{"compound": "Fe17 Lu2", "space_group": "R-3m", "method": "GGA-PBEsol", "density of states within about 0.4 eV of the Fermi energy [states/eV per atom]": 1.282, "spin polarisation near the Fermi level [%]": 4.08, "maximum site-projected spin moment [μ_B]": 2.404}
{"compound": "ordered Zr2Al0.5In0.5", "space_group": "Cm", "method": "r²SCAN", "density of states within about 0.4 eV of the Fermi energy [states/eV per atom]": 0.895, "relative energy vs. P-6m2 ordering [meV per atom]": -4.785}